DFT results

Calculations on bis(ethylcyclopentadienyl)ruthenium adsorbed on a full inhibitor layer of acetylacetone (enol) (bound by Hacac + OH* → C5H7O2* + H2O; 2.8 per nm²) on Cu₂O(100) model of the Cu native oxide, with 5.6 bridging OH sites per nm² (supercell area of 1.43 nm²) with transition-state theory on r²SCAN+rVV10 (remark: not checked against measurements; with estimated vibrations) yield a log10 of the rate constant of molecular desorption in s⁻¹ (150 °C) of 11.9.
With transition-state theory on optB88-vdW//r²SCAN+rVV10, we obtain for MoO2Cl2 adsorbed on a full inhibitor layer of butylphosphonic acid (bound by BuPO3H2 + OH* → PC4H10O3* + H2O; 4.5 per nm²), less one molecule per cell, on hydroxylated monoclinic ZrO2(-111), with 4.5 bridging OH per nm² (1.33 nm² cell) (remark: not checked against measurements; the reference layer relaxed to a lower form; with estimated vibrations) a log10 of the rate constant of molecular desorption in s⁻¹ (250 °C) of 12.0.
Calculations on tetrakis(dimethylamido)titanium adsorbed on a full inhibitor layer of (dimethylamino)trimethylsilane (bound by SiMe3(NMe2) → SiC5H14N* + ½ H2; 1.9 per nm²) on clean Ru(0001) surface (supercell area of 1.57 nm²) with transition-state theory on optB88-vdW//r²SCAN+rVV10 (remark: not checked against measurements; with estimated vibrations) yield a log10 of the rate constant of molecular desorption in s⁻¹ (150 °C) of 10.1, a log10 of the rate constant of molecular desorption in s⁻¹ (250 °C) of 11.8 and a log10 of the rate constant of molecular desorption in s⁻¹ (350 °C) of 12.9.
Calculations on a full inhibitor layer of diethyl disulfide (bound by Et2S2 → Et2S2*) on amorphous HfO₂ with 6.7 OH/nm² (surface cell area 1.19 nm², 0.8 molecules nm⁻²) with transition-state theory on HSE06-D3(BJ)//r²SCAN+rVV10 (remark: r2SCAN+rVV10 missed its lab check on layers' densities and losses; one more molecule would fit; one patch of a glass that a learned potential made; this layer may not form) yield a log10 of the rate constant of molecular desorption in s⁻¹ (150 °C) of 1.1, a log10 of the rate constant of molecular desorption in s⁻¹ (250 °C) of 4.2, a log10 of the rate constant of molecular desorption in s⁻¹ (350 °C) of 6.3 and a log10 of the rate constant of molecular desorption in s⁻¹ (450 °C) of 7.8.